DFT results

Compound; Space group; System; Functional; Result
ordered Cd₀.₇₅Zn₀.₂₅S; R3̄m, no. 166; -; SevenNet-l3i5 (machine-learned potential); volume 19.8 Å³ per atom
SnAg₂BeTe₄; Ama2, no. 40; -; HSE06; calculated band gap 0.51 eV
VTi₃N₄; Cmmm, no. 65; ε_biax = -1.5% in the (001) plane; PET-OMAD-S (machine-learned potential); volume 8.9 Å³ per atom
Ga5N2P2As; Imm2; +1% uniaxial strain along [010]; r2SCAN; "hole mass (harmonic mean over directions) 0.204 m_e; energy relative to the unstrained cell 0.852 meV/atom; uniaxial stress, positive in tension 1.680 GPa"
SnCr₂C; R3m, no. 160; -; rMS-RPBEl; volume 13.3 Å³ per atom
PdRuHf₂P₂; Ama2, no. 40; -; r2SCAN-L; mean electron effective mass 0.41 electron masses
Al₂Rh₄FeAg; P4/mmm, no. 123; -; PBEsol+DMFT; "largest lasting moment of a d shell in the paramagnet 2.984 μB; largest instantaneous moment of a d shell 3.124 μB"
ZrSn2S4Se2; C2/m; -; HSE06; calculated band gap 1.16 eV
CuIrTi₂Hf₂; P4/mmm, no. 123; -3.6% biaxial strain parallel to (001), zero out-of-plane strain; r2SCAN+SOC; "density of states within about 0.2 eV of the Fermi level 0.413 states/eV per atom; energy relative to the unstrained cell 52.93 meV/atom; mean in-plane stress, positive in tension -15.14 GPa"
In₄AgPt₂; R3̄m, no. 166; -; MACE-MPA-0 (machine-learned potential); "shear modulus (Hill average) 19.22 GPa; Young's modulus (Hill average) 52.44 GPa; elastic constant C11 80.56 GPa; elastic constant C12 50.10 GPa; elastic constant C13 50.78 GPa; elastic constant C33 129.2 GPa"
AlNaMg₂Se₄; I4̄2m, no. 121; -; PBEsol; "density 3.289 g/cm³; mean distance to the nearest neighbour 2.492 Å; lattice constant a 6.294 Å; lattice constant c 10.57 Å; mean distance from the Na site to its 4 nearest neighbours 2.823 Å"
PdBaBN; P4/nmm, no. 129; -; PET-OMat-S (machine-learned potential); formation energy -0.79 eV per atom
SnGe2SSe5; Cm; -; HSE06+D3; calculated smallest direct gap 1.368 eV
Lu₃Ca₃As₂PS₃; Cm, no. 8; -; HSE06; formation energy -1.93 eV per atom
Ba₄SiI₄; C2/m, no. 12; -; PET-MAD-S 1.6 (machine-learned potential); bulk modulus 10 GPa
Zn₃Ir₅; Cmmm, no. 65; -; PBEsol; volume 13.9 Å³ per atom